DFT results

## junction between gallium arsenide and MgSTe (Te fraction 0.125) on a (110) MgS substrate
HSE06+SOC results
remark: this method failed a lab check: barrier for electrons
electron barrier from the first layer into the second: 0.477 eV

## junction between In0.1875Al0.125Ga0.6875As and Al0.25Ga0.75As0.625P0.375 on a (001) GaAs substrate
HSE06+SOC results
electron barrier from the first layer into the second: 0.353 eV
hole barrier from the first layer into the second: 0.265 eV
theoretical first layer's gap: 1.23 eV
theoretical second layer's gap: 1.85 eV

## junction between indium phosphide and InPSb (Sb fraction 0.25) on a (001) InP substrate
HSE06+SOC results
electron barrier from the first layer into the second: -0.0571 eV
hole barrier from the first layer into the second: -0.618 eV
theoretical first layer's gap: 1.38 eV
theoretical second layer's gap: 0.709 eV

## SrZrO3/KTaO3 on LaScO3(001)
a dielectric-dependent hybrid+SOC results
remark: this method failed a lab check: barrier for electrons
electron barrier from the first layer into the second: -1.82 eV

## junction between MgSSe (Se fraction 0.8125) and indium phosphide on a (110) InP substrate
HSE06+SOC results
remark: this method failed a lab check: barrier for electrons
electron barrier from the first layer into the second: -0.759 eV

## junction between aluminum nitride and AlGaN (Al fraction 0.25) on a (0001) AlN substrate
HSE06+SOC results
electron barrier from the first layer into the second: -1.14 eV
theoretical first layer's gap: 5.64 eV
theoretical second layer's gap: 3.86 eV

## junction between gallium arsenide and InGaAs (In fraction 0.0625) on a (001) In0.0625Ga0.9375As substrate
HSE06+SOC results
electron barrier from the first layer into the second: -0.0775 eV
hole barrier from the first layer into the second: 0.00723 eV
theoretical first layer's gap: 1.24 eV
theoretical second layer's gap: 1.17 eV

## Si/Si0.4375Ge0.5625 on Ge(001)
HSE06+SOC results
electron barrier from the first layer into the second: 0.497 eV
hole barrier from the first layer into the second: -0.266 eV
theoretical first layer's gap: 0.469 eV
theoretical second layer's gap: 0.699 eV